Cs2RbCoCl6 (space group Fm-3m) was studied in r²SCAN+rVV10, where its atomic volume equals 29.5 Å³ per atom.

Ba2AgPH2 (space group P63/mmc) was studied in r2SCAN meta-GGA, where its calculated band gap equals 0.46 eV.